Calculated properties

- Ca2RhGe2 [P4/mbm]: r2SCAN minimum Ge–Ge interatomic distance 2.56 Å, closest Rh–Ge contact distance 2.61 Å, closest Ca–Ge contact distance 2.90 Å
- MnSc3Se6 [R-3]: r2SCAN closest Mn–Se contact distance 2.52 Å, closest Sc–Se contact distance 2.65 Å
- CuInHfSe3 [Cmcm]: r2SCAN closest Cu–Se contact distance 2.40 Å, closest Hf–Se contact distance 2.70 Å, closest In–Se contact distance 3.23 Å
- Y4PtPSe2 [P2/m]: r2SCAN closest Y–P contact distance 2.81 Å, closest Y–Pt contact distance 2.81 Å, closest Y–Se contact distance 2.95 Å